Computed values

Formula & Symmetry & System & experimental value & Functional & Result \\
\hline
As$_6$S$_5$ & P1, triclinic & - & - & r²SCAN+rVV10 & cell volume per atom 25.6 Å³/atom \\
ordered AlSe$_{0.5}$S$_{0.5}$ & R3m, rhombohedral & (11$\bar{2}$0) slab & - & r²SCAN & surface energy σ 0.76 J/m² \\
Ta3Co2Au3 & P4/mmm & - & - & r²SCAN & ΔH$_f$ -0.12 eV atom⁻¹ \\
AcBiO$_2$Te & Cmcm, orthorhombic & - & - & G0W0 from r²SCAN (with r²SCAN's spin-orbit coupling added) & calculated G0W0+SOC direct band gap 1.87 eV; lowest direct bandgap relative to the fundamental bandgap (one-shot GW with spin-orbit interaction) 0.03 eV \\
CuI & Pnma, orthorhombic & - & CuI (zincblende, F-43m): band gap = 3.1 eV & HSE06+D3 & calculated bandgap 2.71 eV \\
Na$_4$CuSc$_2$In$_3$ZrS$_{12}$ & P2/m, monoclinic & - & - & r²SCAN+rVV10 & magnetic moment 0.00 μB per atom \\
TlBa2F5 & R3m & (10-11) surface & - & r²SCAN+rVV10 & surface energy σ 0.37 J/m² \\
MnFe$_7$Co$_3$Al & Pmm2, orthorhombic & (001) slab & - & r²SCAN & surface energy σ 1.42 J/m² \\
In$_8$ZrRu(BO$_3$)$_{10}$ & P1, triclinic & - & - & r²SCAN & shear modulus of elasticity 77 GPa; modulus of elasticity 202 GPa \\
Ni$_9$Pt & P4/nmm, tetragonal & - & - & r²SCAN & mass density 10.79 g cm⁻³; energy relative to competing phases 61 meV per atom; E$_{coh}$ 4.73 eV atom⁻¹; DOS at E$_F$ 1.22 per eV per atom \\
SiSF$_2$ & Amm2, orthorhombic & - & - & r²SCAN & cell volume per atom 18.9 Å³/atom \\
ReIr$_2$ & Cmcm, orthorhombic & - & - & r²SCAN & spin polarization P of the electric current (P < 0 for minority spin) 0.00 %; minimum directional plasma frequency 3.91 eV; ħω_p (largest principal component) 7.49 eV; ρλ product 9.4 10⁻¹⁶ Ω m²; best-axis resistivity scaling figure of merit ρ$_0$ × λ 6.1 10⁻¹⁶ Ω m²; resistivity × electron MFP, worst axis 22.0 10⁻¹⁶ Ω m² \\